Calculated properties

When Cs2PbSnBr5Cl (Amm2, No. 38) is calculated with PET-OMAD-S (machine-learned potential) (remark: doubtful: the cell and its end members may not have kept one structure), the mixing enthalpy with respect to P4/mmm Cs2PbSnBr6 and P4/mmm Cs2PbSnCl6 is 0.196 meV per atom.
We ran DFT-PBEsol on the neutral selenium vacancy in SnGeSSe (R3m, No. 160) (28-atom cell, chemical potentials of the pure elements) (remark: doubtful) and found that its E_form is 2.16 eV.